Calculated properties

monoclinic ordered CoGe₀.₅Si₀.₅ [#4]
functional: LDA
remark: doubtful: it includes the strain energy of another functional's geometry
ΔEf: -0.5 eV atom⁻¹

trigonal ordered SnS₀.₅Se₁.₅ [#156]
functional: r²SCAN+D3(BJ)
ΔEf: -0.5 eV atom⁻¹

BiAsSeTe₂, sheet
functional: LDA
remark: doubtful: it includes the strain energy of another functional's geometry
ΔEf: -0.1 eV atom⁻¹

tetragonal HfWO₅ [#107]
functional: PBE
remark: doubtful
ΔEf: -2.6 eV atom⁻¹

tetragonal Ag₂CuAl [#123]
functional: PBEsol
ΔEf: -0.1 eV atom⁻¹

Zn4Se3Te [Cm]
functional: PBE
ΔEf: -0.7 eV atom⁻¹

rhombohedral ordered Ga₀.₈₇₅Al₀.₁₂₅Sb₀.₂₅As₀.₇₅ [#146]
functional: PBEsol
ΔEf: -0.2 eV atom⁻¹

Na4LuCrO5 [Cmcm]
functional: PBE+U
ΔEf: -2.2 eV atom⁻¹

rhombohedral ordered Mg₀.₅Cd₀.₅S [#160]
functional: WC
ΔEf: -1.0 eV atom⁻¹

orthorhombic ScTaIn₂As₂ [#22]
functional: r2SCAN
remark: doubtful: it includes the strain energy of another functional's geometry
ΔEf: -0.2 eV atom⁻¹

orthorhombic ordered Mg₀.₄Cd₀.₂Zn₀.₄Se [#44]
functional: LDA
remark: doubtful: it includes the strain energy of another functional's geometry
ΔEf: -0.8 eV atom⁻¹

trigonal MoReSe₂Te₂ [#156]
functional: r²SCAN+D3(BJ)
ΔEf: -0.2 eV atom⁻¹

orthorhombic ordered Hf₀.₅Zr₀.₅GeO₄ [#38]
functional: SCAN
remark: doubtful: it includes the strain energy of another functional's geometry
ΔEf: -2.6 eV atom⁻¹

tetragonal ordered PbHf₀.₅Zr₀.₅O₃ [#99]
functional: r2SCAN
ΔEf: -2.8 eV atom⁻¹

orthorhombic TiWO₅ [#38]
functional: PBEsol
ΔEf: -2.5 eV atom⁻¹

W2MoCrN4 [P3m1]
functional: PBEsol
ΔEf: -0.5 eV atom⁻¹